Computed values

Crystal	Case	Functional	Hirshfeld charge on the Mo in the first product [e]	Si-O distance (new bond in the second product) [Å]	Si-O Mayer bond order (new bond in the second product)	Hirshfeld charge on the Si at the reaction site in the second product [e]
the gas-phase reaction MoOF4 + Si(OSiH3)3 → MoF4 + Si(O)(OSiH3)3	second reactant: a molecular model of an E′ centre, which is a threefold Si with an unpaired electron; surface modeled: silica	ωB97X-D3(BJ)	1.01	1.67	1.19	0.61